DFT results

compound  space group  case  method  remark  result
Sr5Ta4O15  P-3m1  holes  r2SCAN + spin-orbit coupling  -  S (900 K, doping 1e+18 cm⁻³) 764 μV K⁻¹; S (900 K, doping 1e+19 cm⁻³) 566 μV K⁻¹; S (900 K, doping 1e+20 cm⁻³) 371 μV K⁻¹; S (900 K, doping 1e+21 cm⁻³) 196 μV K⁻¹
Ba3Bi2O6  I4/mmm  electrons  HSE06 + spin-orbit coupling  -  S (900 K, doping 1e+18 cm⁻³) -441 μV K⁻¹; S (900 K, doping 1e+19 cm⁻³) -499 μV K⁻¹; S (900 K, doping 1e+20 cm⁻³) -304 μV K⁻¹; S (900 K, doping 1e+21 cm⁻³) -106 μV K⁻¹
Cd4OF6  P42/nmc  electrons as charge carriers  HSE06 + spin-orbit coupling  -  S (900 K, doping 1e+18 cm⁻³) -514 μV K⁻¹; S (900 K, doping 1e+19 cm⁻³) -318 μV K⁻¹; S (900 K, doping 1e+20 cm⁻³) -140 μV K⁻¹
HgP2  P63/mmc  p-type carriers  HSE06 + spin-orbit coupling  -  S (900 K, doping 1e+18 cm⁻³) -82 μV K⁻¹; S (900 K, doping 1e+19 cm⁻³) 66 μV K⁻¹; S (900 K, doping 1e+20 cm⁻³) 200 μV K⁻¹; S (900 K, doping 1e+21 cm⁻³) 146 μV K⁻¹
InGeSe  R-3m  electrons as charge carriers  HSE06 + spin-orbit coupling  -  S (900 K, doping 1e+18 cm⁻³) -316 μV K⁻¹; S (900 K, doping 1e+19 cm⁻³) -153 μV K⁻¹
La2SnO5  Pnma  electrons  HSE06 + spin-orbit coupling  -  S (900 K, doping 1e+18 cm⁻³) -535 μV K⁻¹; S (900 K, doping 1e+19 cm⁻³) -338 μV K⁻¹; S (900 K, doping 1e+20 cm⁻³) -156 μV K⁻¹
orthorhombic dicalcium silicide  -  p-type carriers  r2SCAN + spin-orbit coupling  The undoped crystal's own electrons and holes change the coefficient by 10 μV/K or more up to 10¹⁸ per cm³ at 600 K and up to 10¹⁹ at 900 K, and the second set's often at heavier doping and lower temperature too. Those values, of which some even have their sign reversed, hang on the gap, and on giving electrons and holes the same relaxation time. r2SCAN usually makes a gap too narrow. HSE06 gives these bands a gap of 0.71 eV  S (900 K, doping 1e+18 cm⁻³) -110 μV K⁻¹; S (900 K, doping 1e+19 cm⁻³) 283 μV K⁻¹; S (900 K, doping 1e+20 cm⁻³) 241 μV K⁻¹; S (900 K, doping 1e+21 cm⁻³) 100 μV K⁻¹
GaCdSbS  R3m  p-type carriers  r2SCAN + spin-orbit coupling  The undoped crystal's own electrons and holes change the coefficient by 10 μV/K or more up to 10¹⁸ per cm³ at 600 K and up to 10¹⁹ at 900 K, and the second set's often at heavier doping and lower temperature too. Those values hang on the gap, and on giving electrons and holes the same relaxation time. r2SCAN usually makes a gap too narrow. HSE06 gives these bands a gap of 0.68 eV  S (900 K, doping 1e+18 cm⁻³) 55 μV K⁻¹; S (900 K, doping 1e+19 cm⁻³) 290 μV K⁻¹; S (900 K, doping 1e+20 cm⁻³) 158 μV K⁻¹
calcium pyroniobate  Cmc21  p-type carriers  HSE06 + spin-orbit coupling  -  S (900 K, doping 1e+18 cm⁻³) 790 μV K⁻¹; S (900 K, doping 1e+19 cm⁻³) 592 μV K⁻¹; S (900 K, doping 1e+20 cm⁻³) 394 μV K⁻¹; S (900 K, doping 1e+21 cm⁻³) 201 μV K⁻¹
La2Ag2Ti3O10  I4/mmm  electrons  HSE06 + spin-orbit coupling  -  S (900 K, doping 1e+18 cm⁻³) -566 μV K⁻¹; S (900 K, doping 1e+19 cm⁻³) -367 μV K⁻¹; S (900 K, doping 1e+20 cm⁻³) -174 μV K⁻¹; S (900 K, doping 1e+21 cm⁻³) -83 μV K⁻¹
BaLiSb  P63/mmc  p-type carriers  HSE06 + spin-orbit coupling  -  S (900 K, doping 1e+18 cm⁻³) 533 μV K⁻¹; S (900 K, doping 1e+19 cm⁻³) 354 μV K⁻¹; S (900 K, doping 1e+20 cm⁻³) 173 μV K⁻¹; S (900 K, doping 1e+21 cm⁻³) 57 μV K⁻¹
PtZnTeO6  P-31c  p-type carriers  r2SCAN + spin-orbit coupling  -  S (900 K, doping 1e+18 cm⁻³) 847 μV K⁻¹; S (900 K, doping 1e+19 cm⁻³) 648 μV K⁻¹; S (900 K, doping 1e+20 cm⁻³) 450 μV K⁻¹; S (900 K, doping 1e+21 cm⁻³) 249 μV K⁻¹
Ga2Mg2Se2S3  P-3m1  p-type carriers  HSE06 + spin-orbit coupling  -  S (900 K, doping 1e+18 cm⁻³) 744 μV K⁻¹; S (900 K, doping 1e+19 cm⁻³) 546 μV K⁻¹; S (900 K, doping 1e+20 cm⁻³) 348 μV K⁻¹; S (900 K, doping 1e+21 cm⁻³) 155 μV K⁻¹
andalusite-type Al2GeO5  -  electrons as charge carriers  r2SCAN + spin-orbit coupling  -  S (900 K, doping 1e+18 cm⁻³) -526 μV K⁻¹; S (900 K, doping 1e+19 cm⁻³) -330 μV K⁻¹; S (900 K, doping 1e+20 cm⁻³) -150 μV K⁻¹
HgCd2S3  Cmc21  electrons  r2SCAN + spin-orbit coupling  -  S (900 K, doping 1e+18 cm⁻³) -378 μV K⁻¹; S (900 K, doping 1e+19 cm⁻³) -194 μV K⁻¹; S (900 K, doping 1e+20 cm⁻³) -70 μV K⁻¹
CoGa3  P42/mnm  holes  r2SCAN + spin-orbit coupling  The undoped crystal's own electrons and holes change the coefficient by 10 μV/K or more up to 10²¹ per cm³ at 300 K, up to 10²¹ at 600 K and up to 10²¹ at 900 K, and the second set's often at heavier doping and lower temperature too. Those values, of which some even have their sign reversed, hang on the overlap, and on giving electrons and holes the same relaxation time  S (900 K, doping 1e+18 cm⁻³) -31 μV K⁻¹; S (900 K, doping 1e+19 cm⁻³) -31 μV K⁻¹; S (900 K, doping 1e+20 cm⁻³) -31 μV K⁻¹; S (900 K, doping 1e+21 cm⁻³) -33 μV K⁻¹